{"compound": "ordered CuAlSe1.5S0.5", "space_group": "C2, #5", "system": "Ge incorporated on the S sublattice", "method": "r2SCAN, against HSE06's band edges", "donor level below the CBM [eV]": 1.74, "acceptor ionization energy [eV]": 1.36, "deepest defect transition level, from the nearer of the VBM and CBM [eV]": 1.10, "defect-related photoluminescence (PL) peak energy [eV]": 1.18, "classical barrier for nonradiative carrier capture [eV]": 1.85}
{"compound": "Ca3HfSi2O9 (10-2) surface", "space_group": "P2_1/c, #14", "method": "r2SCAN", "valence band maximum below the vacuum level [eV]": 5.57}
{"compound": "CsNd2Ag3Te5 (010) surface", "space_group": "Cmcm, #63", "method": "r2SCAN+rVV10", "surface energy per unit area [J/m2]": 0.39}
{"compound": "Hg7Cd24PdTe32", "space_group": "P2, #3", "method": "r2SCAN+rVV10", "maximum magnetic moment on an individual atom [μ_B]": 0.66, "net magnetization [T]": 0.00, "FM stabilisation energy against the most favourable competing order [meV per magnetic atom]": -10}